First-principles data

Crystal	Case	Functional	Remark	Result
a-SiO₂ with 4.1 surface OH sites per nm²	band of the antisymmetric C-H stretch of CH3 bonded to N (the higher in wavenumber of 2 such; 4 modes per cell) at the reacting site before the step O-H* + O-Hf(C5H5)(NMe2)2* → (O)2Hf(C5H5)(NMe2)* + HNMe2 (earlier: HfCp(NMe2)3 binds at O-H and loses NMe2 as HNMe2), cell area 1.5 nm²	r2SCAN+rVV10	one small patch, and a learned potential made the glass	average length of the stretching bonds 1.094 angstrom; Cartesian interatomic force constant along the bond 29.4 eV/Å²
clean Si(001)-(2×1) surface	band of the Si-Si stretch of SiH2 bonded to Si (one mode per cell) at the reacting site after the step Si2H6(g) → Si2H5* + H* (at the two atoms of one dimer (bare Si and bare Si)), cell area 2.4 nm²	r2SCAN+rVV10	the product may have lower forms	average length of the stretching bonds 2.349 angstrom; Cartesian interatomic force constant along the bond 9.2 eV/Å²; weight of the assigned motion in the band 70 %